DFT results

When a Na-for-Ga substitution in monoclinic gallia (charge -2, on the Ga site with 6 O at 1.94 to 2.07 Å, atom: O with 2 Ga at 1.78 Å and 1 Na at 2.11 Å, 2.1 Å from the defect) is calculated with HSE06 ΔSCF on r2SCAN geometries (remark: such values missed their lab check), the O 1s BE shift referenced to the same crystallographic site in the pristine host is -1.73 eV and the ΔE$_B$(O 1s) relative to the perfect-crystal O site average is -1.60 eV.
When an O atom (neighbours Zn at 1.98 Å (which has 3 O), Zn at 2.04 Å (4 O), In at 2.13 Å (6 O), In at 2.14 Å (5 O); 2.67 Å from the defect) at an O vacancy holding one H (charge +1; as H on metal; the missing O was bonded to 2 In, 1 Ga and 1 Zn; nearest metals Ga at 1.7 Å, Zn at 2.0 Å, In at 2.6 Å, In at 2.9 Å and Ga at 3.2 Å) in low-density amorphous InGaZnO$_4$ (5.53 g/cm³) is calculated with HSE06 ΔSCF on r2SCAN geometries (remark: not checked against measurements; a learned potential made the glass; without the cell's charged background, about 0.2 eV higher per unit of positive charge), the E$_B$(O 1s) − ⟨E$_B$(O 1s, defect-free film)⟩ is 0.23 eV.
When the mean line of the regular O atoms inside the amorphous SiO2 on the channel's lower face in a stack of HfO2/SiO2 on Si(001) (model 2) is calculated with r2SCAN ΔSCF on HSE06 geometries (remark: one small model of the interface; includes this model's interface dipole), the O 1s BE shift (vs. mean line inside the a-SiO$_2$ on top of the channel) is -0.38 eV.
We ran HSE06 ΔSCF on r2SCAN+rVV10 geometries on an O atom (in F4HOW; bonded to H and W; donating an H bond to O) of the adsorbed product of the step O-WF5* + H2O → O-WF4(OH)* + HF (earlier: WF6 binds at O-H and loses F as HF) on α-cristobalite SiO2(101) with 4.9 single silanols per nm² (coverage 0.61 per nm²) (remark: not checked against measurements; the product may have lower forms) and found that its O 1s core-level shift with respect to O bound to 2 H atoms in gaseous H$_2$O is -1.47 eV.
We ran r2SCAN ΔSCF on HSE06 geometries on an O atom (bonded to 1 Al at 1.84 Å and 3 Zr at 2.06 to 2.65 Å; 2.4 Å from the defect's centre; 0.6 Å into the amorphous ZrO2 from the interface) at an O vacancy (charge 0; 1.7 Å into the amorphous ZrO2 from the interface) in a stack of amorphous ZrO2 on amorphous Al2O3 (remark: atoms' shifts narrowly missed their lab check; one small model of the interface) and found that its O 1s core-level shift relative to the same atom in the defect-free structure is -0.08 eV.
When an O atom (in C10H14CuO4; bonded to C and Cu, and to Mo of the surface) of the adsorbed product of the step Cu(acac)2 → Cu(acac)* + acac* on bare (110)-oriented molybdenum surface (surface concentration Γ = 0.89 nm⁻²) is calculated with r2SCAN ΔSCF on r2SCAN+rVV10 geometries (remark: not checked against measurements; the product may have lower forms), the shift in O 1s core ionisation energy (binding energy plus adsorbate-free surface work function) relative to oxygen attached to 2 H in H$_2$O gas is -3.95 eV, the O 1s BE shift due to initial-state effects, relative to O with bonds to 2 H in H$_2$O vapor, with the adsorbate-free surface's WF added is 1.34 eV and the final-state (FS) term of the O 1s CLS (ref. O bound to 2 H in H$_2$O gas, adsorbate-free surface WF added) is -5.29 eV.
When an O atom (neighbours Ga at 1.84 Å (which has 4 O), Zn at 1.95 Å (4 O), Ga at 1.98 Å (5 O)) in amorphous mixed oxide of indium, gallium and zinc in the atomic proportions 1:2:1 (undefected host, quenched structure no. 4) is calculated with LAK ΔSCF on r2SCAN geometries (remark: not checked against measurements; a learned potential made the glass), the E$_B$(O 1s) − ⟨E$_B$(O 1s, defect-free film)⟩ is -0.05 eV.
When a pair made of H in an interstitial position and a S-for-O substitution in monoclinic hafnium dioxide (charge -1, on the O site with 3 Hf at 2.04 to 2.14 Å, atom: O with 3 Hf at 2.01 to 2.32 Å, 2.7 Å from the defect) is calculated with r2SCAN ΔSCF (remark: such values missed their lab check), the O 1s BE shift referenced to the same crystallographic site in the pristine host is -0.63 eV, the ΔE$_B$(O 1s) relative to the perfect-crystal O site average is -0.87 eV, the initial-state contribution to the O 1s core-level shift relative to the same site in the perfect crystal is -0.46 eV and the final-state term of the O 1s CLS (referenced to the equivalent site in the defect-free bulk) is -0.17 eV.
When an O atom (bonded to 1 Si at 1.61 Å and 1 Ru at 1.99 Å with an angle of 121°; 2.0 Å into the amorphous SiO2 from the electrode's outer plane) in a stack of Ru(0001)/a-SiO$_2$/Ru(0001) (+1.1 O/nm²) is calculated with r2SCAN ΔSCF (remark: atoms' shifts narrowly missed their lab check; one small model of the interface; the shift's zero is unsure by a few tenths of an eV), the O 1s peak shift toward higher binding energy from the average position in a-SiO$_2$ at 3 to 5.5 Å from the metal surface is -2.70 eV.
We ran HSE06 ΔSCF on r2SCAN+rVV10 geometries on an O atom (bonded to C and Hf; accepting an H bond from O; one of 4 alike) of intact adsorbed Hf(OMe)4 on OH- and H-passivated Si(100)-2×1 (one of each per dimer, OH lining one side of the row and H the other) (surface concentration Γ = 0.85 nm⁻²) (remark: not checked against measurements) and found that its O 1s CLS vs. the central O of C–O–Hf in gaseous Hf(OMe)4 is -0.94 eV.
We ran HSE06 ΔSCF on r2SCAN geometries on an O atom (of a hydroxyl; neighbours Zn at 1.98 Å (which has 4 O), Zn at 2.04 Å (4 O); H at 0.968 Å; 0.97 Å from the defect) at an O vacancy holding two H (charge +2; as one H on metal and a hydroxyl; the missing O was bonded to 2 Ga and 1 Zn; nearest metals Ga at 1.4 Å, Zn at 1.9 Å, Ga at 2.3 Å, Zn at 3.6 Å and Zn at 3.6 Å) in gallium zinc oxide (amorphous, 1 Ga per 5 Zn) (remark: a learned potential made the glass; includes a lasting rearrangement of the glass; without the cell's charged background, about 0.2 eV higher per unit of positive charge) and found that its E$_B$(O 1s) − ⟨E$_B$(O 1s, defect-free film)⟩ is 1.12 eV.
When an O atom (in O2; bonded to O, and to Ir of the surface) of reacted O3 (split into O2 (on Ir) and O (on Ir)) on 0.25 ML O(fcc)/Ir(111)-(2×2) (surface concentration Γ = 0.98 nm⁻²) is calculated with PBEsol ΔSCF on r2SCAN+rVV10 geometries (remark: not checked against measurements; other products may be lower), the core-level O 1s binding-energy shift (relative to O bonded to 2 O in gaseous O3, after adding the adsorbate-free surface's work function) is -10.63 eV.
When an O atom (bonded to 1 Ga at 1.78 Å and 2 Zn at 1.95 to 1.96 Å; 4.0 Å from the defect's centre; 1.3 Å into the amorphous InGaZnO4 from the interface) at an O vacancy with added N (charge +2; spin moment 1 μB; 2.6 Å into the amorphous InGaZnO4 from the interface) in a stack of amorphous Al$_2$O$_3$ film on amorphous InGaZnO$_4$ is calculated with r2SCAN ΔSCF on HSE06 geometries (remark: atoms' shifts narrowly missed their lab check; one small model of the interface; the mean of any spin-split line; includes a wider rearrangement of the stack; atoms move off their sites), the O 1s core-level shift relative to the same atom in the defect-free structure is 1.12 eV.
When an O atom (in Cl3MoO; bonded to Mo, and to Si of the surface) of reacted MoOCl4 (split into Cl3MoO (on Ni and Si) and Cl (on Si)) on bare Pnma-NiSi(010) (shortest cell edge along b) (surface concentration Γ = 0.89 nm⁻²) is calculated with PBEsol ΔSCF on r2SCAN+rVV10 geometries (remark: not checked against measurements; the thin slab distorts; the surface is metastable, as it has a lower form; other products may be lower), the O 1s XPS chemical shift referenced to O bonded to Mo in the free MoOCl$_4$ molecule after addition of the adsorbate-free surface's work function is -3.82 eV.
When an O atom (bonded to 2 Si at 1.62 to 1.64 Å with an angle of 145°; 3.4 Å from the defect's centre; 1.4 Å into the amorphous SiO2 from the interface) at a Si dangling bond (backed by three Si, a model of the Pb1 centre) (charge 0; spin moment 1 μB; 1.1 Å into the Si from the interface) in a stack of SiO$_2$/Si(001) stack (structure 2) is calculated with r2SCAN ΔSCF on HSE06 geometries (remark: atoms' shifts narrowly missed their lab check; one small model of the interface; the mean of any spin-split line), the oxygen 1s binding energy minus its average over the interior of the amorphous SiO$_2$ lacking the defect is -0.36 eV.
When an O atom (of a hydroxyl; neighbours Ga at 2.08 Å (which has 5 O), Ga at 2.10 Å (5 O), Ga at 2.14 Å (5 O); H at 0.970 Å; 0.97 Å from the defect) at interstitial H (charge +1; as a hydroxyl; nearest metals Ga at 2.5 Å, Ga at 2.5 Å, Zn at 2.5 Å, Zn at 2.5 Å and Ga at 2.6 Å) in gallium zinc oxide (amorphous, 5 Ga per 1 Zn) is calculated with HSE06 ΔSCF on r2SCAN geometries (remark: a learned potential made the glass; includes a lasting rearrangement of the glass; without the cell's charged background, about 0.2 eV higher per unit of positive charge), the E$_B$(O 1s) − ⟨E$_B$(O 1s, defect-free film)⟩ is 1.57 eV.